Computed values

V3B2 (P4/mbm, tetragonal) (grain-boundary-free, perfectly rough surfaces (p = 0), orientationally averaged) was studied in RPBE + a Boltzmann size-effect model (remark: not checked against measurements; its bulk resistivity comes from a calculation that missed its lab check), where its film resistivity ρ at t = 5 nm, T = 295 K equals 24.9 uOhm cm, its film resistivity ρ at t = 10 nm, T = 295 K equals 18.1 uOhm cm, its film resistivity ρ at t = 20 nm, T = 295 K equals 14.5 uOhm cm and its film resistivity ρ at t = 50 nm, T = 295 K equals 12.2 uOhm cm.
Within PBEsol + a Boltzmann size-effect model, LuCd2 (P6/mmm, hexagonal) ((11-20) surface orientation, in-plane transport direction orthogonal to [0001], no grain boundaries, purely diffuse surface scattering) (remark: not checked against measurements; its bulk resistivity comes from a calculation that missed its lab check; the phonons aren't converged; the lattice has imaginary phonons at 295 K in one or more functionals) is found to have a film resistivity ρ at t = 5 nm, T = 295 K of 34.0 uOhm cm, a film resistivity ρ at t = 10 nm, T = 295 K of 25.8 uOhm cm and a film resistivity ρ at t = 20 nm, T = 295 K of 21.6 uOhm cm.
Within r2SCAN + a Boltzmann size-effect model, fcc Ca (Fm-3m, cubic) ((111) surface orientation, in-plane transport direction orthogonal to [10-1], no grain boundaries, purely diffuse surface scattering) is found to have a film resistivity ρ at t = 5 nm, T = 295 K of 16.2 uOhm cm, a film resistivity ρ at t = 10 nm, T = 295 K of 11.4 uOhm cm and a film resistivity ρ at t = 20 nm, T = 295 K of 8.77 uOhm cm.
CaPd5 (P6/mmm, hexagonal) ((10-11) surface orientation, in-plane transport direction orthogonal to [-12-10], no grain boundaries, purely diffuse surface scattering) was studied in r2SCAN + a Boltzmann size-effect model (remark: not checked against measurements; its bulk resistivity comes from a calculation that missed its lab check), where its film resistivity ρ at t = 5 nm, T = 295 K equals 33.6 uOhm cm, its film resistivity ρ at t = 10 nm, T = 295 K equals 26.2 uOhm cm and its film resistivity ρ at t = 20 nm, T = 295 K equals 22.5 uOhm cm.
Within PBEsol + a Boltzmann size-effect model, Heusler LiAg2In (Fm-3m) (averaged over orientations, single crystal with fully diffuse surfaces) (remark: not checked against measurements; its bulk resistivity comes from a calculation that missed its lab check) is found to have a film resistivity ρ at t = 5 nm, T = 295 K of 15.4 uOhm cm, a film resistivity ρ at t = 10 nm, T = 295 K of 11.3 uOhm cm, a film resistivity ρ at t = 20 nm, T = 295 K of 9.04 uOhm cm and a film resistivity ρ at t = 50 nm, T = 295 K of 7.67 uOhm cm.
Hf2PbC MAX phase (grain-boundary-free, perfectly rough surfaces (p = 0), orientationally averaged) was studied in r2SCAN + a Boltzmann size-effect model (remark: not checked against measurements; its bulk resistivity comes from a calculation that missed its lab check), where its film resistivity ρ at t = 5 nm, T = 295 K equals 46.8 uOhm cm, its film resistivity ρ at t = 10 nm, T = 295 K equals 36.3 uOhm cm, its film resistivity ρ at t = 20 nm, T = 295 K equals 30.8 uOhm cm and its film resistivity ρ at t = 50 nm, T = 295 K equals 27.6 uOhm cm.
Within r2SCAN + a Boltzmann size-effect model, CrB-type YSi ((100) surface orientation, in-plane transport direction orthogonal to [001], no grain boundaries, purely diffuse surface scattering) (remark: not checked against measurements; its bulk resistivity comes from a calculation that missed its lab check) is found to have a film resistivity ρ at t = 5 nm, T = 295 K of 57.2 uOhm cm, a film resistivity ρ at t = 10 nm, T = 295 K of 47.8 uOhm cm and a film resistivity ρ at t = 20 nm, T = 295 K of 42.8 uOhm cm.
Pt7Cu (Fm-3m, cubic) ((110) surface orientation, in-plane transport direction orthogonal to [1-10], no grain boundaries, purely diffuse surface scattering) was studied in r2SCAN + a Boltzmann size-effect model (remark: not checked against measurements; its bulk resistivity comes from a calculation that missed its lab check), where its film resistivity ρ at t = 5 nm, T = 295 K equals 17.6 uOhm cm, its film resistivity ρ at t = 10 nm, T = 295 K equals 13.6 uOhm cm and its film resistivity ρ at t = 20 nm, T = 295 K equals 11.6 uOhm cm.
Within r2SCAN + a Boltzmann size-effect model, Rh2Si (Pnma, orthorhombic) ((011) surface orientation, [100] transport direction, no grain boundaries, purely diffuse surface scattering) (remark: not checked against measurements; its bulk resistivity comes from a calculation that missed its lab check) is found to have a film resistivity ρ at t = 5 nm, T = 295 K of 77.1 uOhm cm, a film resistivity ρ at t = 10 nm, T = 295 K of 68.4 uOhm cm and a film resistivity ρ at t = 20 nm, T = 295 K of 64.1 uOhm cm.
Within r2SCAN + a Boltzmann size-effect model, B19 AuCd ((101) surface orientation, in-plane transport direction orthogonal to [010], no grain boundaries, purely diffuse surface scattering) (remark: not checked against measurements; its bulk resistivity comes from a calculation that missed its lab check) is found to have a film resistivity ρ at t = 5 nm, T = 295 K of 16.7 uOhm cm, a film resistivity ρ at t = 10 nm, T = 295 K of 12.2 uOhm cm and a film resistivity ρ at t = 20 nm, T = 295 K of 9.80 uOhm cm.
Within r2SCAN + a Boltzmann size-effect model, Mo2CoB2 (Immm, orthorhombic) ((001) surface orientation, in-plane transport direction orthogonal to [100], no grain boundaries, purely diffuse surface scattering) (remark: not checked against measurements; its bulk resistivity comes from a calculation that missed its lab check) is found to have a film resistivity ρ at t = 5 nm, T = 295 K of 21.7 uOhm cm, a film resistivity ρ at t = 10 nm, T = 295 K of 18.7 uOhm cm and a film resistivity ρ at t = 20 nm, T = 295 K of 17.2 uOhm cm.
MgPd5P (P4/mmm, tetragonal) (grain-boundary-free, perfectly rough surfaces (p = 0), orientationally averaged) was studied in PBEsol + a Boltzmann size-effect model (remark: not checked against measurements; its bulk resistivity comes from a calculation that missed its lab check), where its film resistivity ρ at t = 5 nm, T = 295 K equals 31.2 uOhm cm, its film resistivity ρ at t = 10 nm, T = 295 K equals 22.1 uOhm cm, its film resistivity ρ at t = 20 nm, T = 295 K equals 17.1 uOhm cm and its film resistivity ρ at t = 50 nm, T = 295 K equals 14.0 uOhm cm.
D011 Al3Ni (grain-boundary-free, perfectly rough surfaces (p = 0), orientationally averaged) was studied in PBEsol + a Boltzmann size-effect model (remark: not checked against measurements; its bulk resistivity comes from a calculation that missed its lab check), where its film resistivity ρ at t = 5 nm, T = 295 K equals 27.8 uOhm cm, its film resistivity ρ at t = 10 nm, T = 295 K equals 20.6 uOhm cm, its film resistivity ρ at t = 20 nm, T = 295 K equals 16.6 uOhm cm and its film resistivity ρ at t = 50 nm, T = 295 K equals 14.2 uOhm cm.
Within r2SCAN + a Boltzmann size-effect model, PtAg3 (Pm-3m) ((110) top surface, current in that plane and perpendicular to [001], single crystal with fully diffuse surfaces) (remark: not checked against measurements; its bulk resistivity comes from a calculation that missed its lab check) is found to have a film resistivity ρ at t = 5 nm, T = 295 K of 15.8 uOhm cm, a film resistivity ρ at t = 10 nm, T = 295 K of 9.37 uOhm cm and a film resistivity ρ at t = 20 nm, T = 295 K of 5.96 uOhm cm.
Within r2SCAN + a Boltzmann size-effect model, C11b MoSi2 ((110) surface orientation, [1-11] transport direction, no grain boundaries, purely diffuse surface scattering) (remark: not checked against measurements; its bulk resistivity comes from a calculation that missed its lab check) is found to have a film resistivity ρ at t = 5 nm, T = 295 K of 38.3 uOhm cm, a film resistivity ρ at t = 10 nm, T = 295 K of 27.5 uOhm cm and a film resistivity ρ at t = 20 nm, T = 295 K of 21.1 uOhm cm.
Within r2SCAN + a Boltzmann size-effect model, D022 Al3Nb (D0_22 structure, (101) single crystal, transport along [010], fully diffuse surface scattering (p = 0)) (remark: not checked against measurements; its bulk resistivity comes from a calculation that missed its lab check) is found to have a film resistivity ρ at t = 5 nm, T = 295 K of 105 uOhm cm, a film resistivity ρ at t = 10 nm, T = 295 K of 69.6 uOhm cm and a film resistivity ρ at t = 20 nm, T = 295 K of 48.8 uOhm cm.
MoPt (Pmma) (averaged over orientations, single crystal with fully diffuse surfaces) was studied in r2SCAN + spin-orbit coupling + a Boltzmann size-effect model (remark: not checked against measurements; its bulk resistivity comes from a calculation that missed its lab check), where its film resistivity ρ at t = 5 nm, T = 295 K equals 38.7 uOhm cm, its film resistivity ρ at t = 10 nm, T = 295 K equals 31.5 uOhm cm, its film resistivity ρ at t = 20 nm, T = 295 K equals 27.9 uOhm cm and its film resistivity ρ at t = 50 nm, T = 295 K equals 25.8 uOhm cm.
Ni2B (I4/mcm, tetragonal) (grain-boundary-free, perfectly rough surfaces (p = 0), orientationally averaged) was studied in RPBE + a Boltzmann size-effect model (remark: not checked against measurements; its bulk resistivity comes from a calculation that missed its lab check), where its film resistivity ρ at t = 5 nm, T = 295 K equals 18.3 uOhm cm, its film resistivity ρ at t = 10 nm, T = 295 K equals 14.0 uOhm cm, its film resistivity ρ at t = 20 nm, T = 295 K equals 11.8 uOhm cm and its film resistivity ρ at t = 50 nm, T = 295 K equals 10.4 uOhm cm.
Within r2SCAN + a Boltzmann size-effect model, L21 Ni2HfAl ((111) surface orientation, [10-1] transport direction, no grain boundaries, purely diffuse surface scattering) (remark: not checked against measurements; its bulk resistivity comes from a calculation that missed its lab check) is found to have a film resistivity ρ at t = 5 nm, T = 295 K of 51.7 uOhm cm, a film resistivity ρ at t = 10 nm, T = 295 K of 44.6 uOhm cm and a film resistivity ρ at t = 20 nm, T = 295 K of 41.4 uOhm cm.
Within r2SCAN + spin-orbit coupling + a Boltzmann size-effect model, B2 MgAg (grain-boundary-free, perfectly rough surfaces (p = 0), orientationally averaged) (remark: not checked against measurements; its bulk resistivity comes from a calculation that missed its lab check) is found to have a film resistivity ρ at t = 5 nm, T = 295 K of 12.0 uOhm cm, a film resistivity ρ at t = 10 nm, T = 295 K of 8.15 uOhm cm, a film resistivity ρ at t = 20 nm, T = 295 K of 5.99 uOhm cm and a film resistivity ρ at t = 50 nm, T = 295 K of 4.60 uOhm cm.
SrAg2Si2 (I4/mmm, tetragonal) ((001) surface orientation, [100] transport direction, no grain boundaries, purely diffuse surface scattering) was studied in r2SCAN + a Boltzmann size-effect model (remark: not checked against measurements; its bulk resistivity comes from a calculation that missed its lab check), where its film resistivity ρ at t = 5 nm, T = 295 K equals 25.9 uOhm cm, its film resistivity ρ at t = 10 nm, T = 295 K equals 19.6 uOhm cm and its film resistivity ρ at t = 20 nm, T = 295 K equals 15.9 uOhm cm.
Within PBEsol + a Boltzmann size-effect model, Zr4Al3 (P6/mmm) (averaged over orientations, single crystal with fully diffuse surfaces) (remark: not checked against measurements; its bulk resistivity comes from a calculation that missed its lab check) is found to have a film resistivity ρ at t = 5 nm, T = 295 K of 44.8 uOhm cm, a film resistivity ρ at t = 10 nm, T = 295 K of 35.9 uOhm cm, a film resistivity ρ at t = 20 nm, T = 295 K of 31.4 uOhm cm and a film resistivity ρ at t = 50 nm, T = 295 K of 28.9 uOhm cm.
LaPd (Cmcm, orthorhombic) ((110) surface orientation, [001] transport direction, no grain boundaries, purely diffuse surface scattering) was studied in r2SCAN + a Boltzmann size-effect model (remark: not checked against measurements; its bulk resistivity comes from a calculation that missed its lab check), where its film resistivity ρ at t = 5 nm, T = 295 K equals 23.7 uOhm cm, its film resistivity ρ at t = 10 nm, T = 295 K equals 20.4 uOhm cm and its film resistivity ρ at t = 20 nm, T = 295 K equals 18.8 uOhm cm.
β′-AgZn (Pm-3m, cubic) ((001) surface orientation, in-plane transport direction orthogonal to [100], no grain boundaries, purely diffuse surface scattering) was studied in r2SCAN + a Boltzmann size-effect model (remark: not checked against measurements; its bulk resistivity comes from a calculation that missed its lab check), where its film resistivity ρ at t = 5 nm, T = 295 K equals 13.3 uOhm cm, its film resistivity ρ at t = 10 nm, T = 295 K equals 9.43 uOhm cm and its film resistivity ρ at t = 20 nm, T = 295 K equals 7.36 uOhm cm.